Simulation summary

At the PBEsol+DMFT level, B2 CoGa in Pm-3m shows a highest long-lived on-site d-electron moment in the paramagnetic (PM) phase of 0.221 μB, a maximum equal-time d-shell moment of 1.371 μB and a ratio of the quasiparticle effective mass to the band mass of 1.489. According to PBEsol+DMFT, Heusler MgNi2Sb has a highest long-lived on-site d-electron moment in the paramagnetic (PM) phase of 0.044 μB, a maximum equal-time d-shell moment of 0.865 μB and a ratio of the quasiparticle effective mass to the band mass of 1.209. According to PBEsol+DMFT, wolframite-type GaNbO4 has a highest long-lived on-site d-electron moment in the paramagnetic (PM) phase of 0.051 μB and a maximum equal-time d-shell moment of 1.350 μB. According to PBEsol+DMFT, C15 ZrCo2 in Fd-3m has a highest long-lived on-site d-electron moment in the paramagnetic (PM) phase of 0.222 μB, a maximum equal-time d-shell moment of 1.479 μB and a ratio of the quasiparticle effective mass to the band mass of 1.411.